{"formula": "gaseous Ru(cod)", "case": "name: (1,5-cyclooctadiene)ruthenium", "xc": "ωB97M-V//ωB97X-D3(BJ)", "remark": "more diffuse functions might bind the anion more", "Ru(5s) character of the attached electron's orbital at the anion's equilibrium geometry [%]": 59, "C(2s) character of the attached electron's orbital at the anion's equilibrium geometry [%]": 4, "excess-electron orbital weight outside the occupied free-atom shells (relaxed anion) [%]": 32, "RMS radius of the excess-electron orbital in the relaxed anion [Å]": 3.3}
{"formula": "gaseous Ru(EtCp)", "case": "name: (ethylcyclopentadienyl)ruthenium", "xc": "ωB97M-V//ωB97X-D3(BJ)", "remark": "a ground state's spin is unsure", "Ru(5s) character of the attached electron's orbital at the anion's equilibrium geometry [%]": 78, "excess-electron orbital weight outside the occupied free-atom shells (relaxed anion) [%]": 16, "RMS radius of the excess-electron orbital in the relaxed anion [Å]": 2.8}
{"formula": "gaseous Ru(C2H4)", "case": "name: (ethylene)ruthenium", "xc": "ωB97M-V//ωB97X-D3(BJ)", "remark": "spin-contaminated", "Ru(5s) character of the attached electron's orbital at the anion's equilibrium geometry [%]": 77, "Ru(4d) character of the attached electron's orbital at the anion's equilibrium geometry [%]": 6, "excess-electron orbital weight outside the occupied free-atom shells (relaxed anion) [%]": 14, "RMS radius of the excess-electron orbital in the relaxed anion [Å]": 2.9}
{"formula": "gaseous Ru(CNMe)", "case": "name: (methyl isocyanide)ruthenium", "xc": "ωB97M-V//ωB97X-D3(BJ)", "Ru(5s) character of the attached electron's orbital at the anion's equilibrium geometry [%]": 74, "Ru(4d) character of the attached electron's orbital at the anion's equilibrium geometry [%]": 23, "RMS radius of the excess-electron orbital in the relaxed anion [Å]": 2.3}